When Sn$_{7}$Si in P-43m, no. 215 is calculated with DFT (PBEsol), the electronic density of states near the Fermi level (within about 0.4 eV) is 0.088 states/eV per atom and the mixing enthalpy (reference states: Si and Sn, both in space group Fd-3m) is 57.81 meV per atom. When cubic platinum dibismuthide is calculated with PBEsol+SOC, the electronic density of states near the Fermi level (within about 0.4 eV) is 0.378 states/eV per atom. We ran r2SCAN+SOC on a neutral Ta vacancy in TaNbC2 in R-3m (28-atom cell) and found that its electronic density of states near the Fermi level (within about 0.4 eV) is 0.270 states/eV per atom. When Al incorporated on the Si sublattice in FeB-type zirconium monosilicide (25% Al-doped, under -1.6% (001) epitaxial strain) is calculated with SCAN, the electronic density of states near the Fermi level (within about 0.4 eV) is 0.357 states/eV per atom. When P incorporated on the S sublattice (site 1 of 4) in TaMo$_{3}$S$_{8}$ in Pmm2, no. 25 (1-in-16 replacement) is calculated with GFN1-xTB (tight binding), the electronic density of states near the Fermi level (within about 0.4 eV) is 0.301 states/eV per atom. We ran vdW-DF-C09 on Hf incorporated on the Zr sublattice in cubic Laves phase ZrV$_{2}$ (1-in-8 replacement) and found that its electronic density of states near the Fermi level (within about 0.4 eV) is 1.926 states/eV per atom. We ran DFT (PBE) on BaSrLa$_{2}$Cu$_{2}$B$_{2}$O$_{10}$ in P4, no. 75 and found that its electronic density of states near the Fermi level (within about 0.4 eV) is 0.102 states/eV per atom. When neutral N in an interstitial position in C54 titanium disilicide in Fddd, no. 70 (biaxial ε$_{∥}$ = -3% on (010), 36 atoms/cell) is calculated with r2SCAN meta-GGA, the electronic density of states near the Fermi level (within about 0.4 eV) is 0.312 states/eV per atom. We ran DFT (PBE) on B substituting for C (site 1 of 3) in Nb4RuAlC2 in P-3m1 (25% B) (remark: doubtful: the average over energy may be far from the value at the Fermi level itself, and can even change the other way) and found that its electronic density of states near the Fermi level (within about 0.4 eV) is 0.500 states/eV per atom. When Sb substituting for Mo in NbMoN2 in Pmm2 (25% Sb) is calculated with DFT (PBE), the electronic density of states near the Fermi level (within about 0.4 eV) is 0.395 states/eV per atom. We ran DFT (PBE) on TaNbCo$_{4}$ in P-3m1, no. 164 and found that its electronic density of states near the Fermi level (within about 0.4 eV) is 1.472 states/eV per atom, its DOS spin polarization near E$_{F}$ is -9.06 % and its largest local magnetic moment (spin contribution) is 0.805 Bohr magnetons. We ran r2SCAN meta-GGA on NbW3 in P4/mmm and found that its electronic density of states near the Fermi level (within about 0.4 eV) is 0.394 states/eV per atom.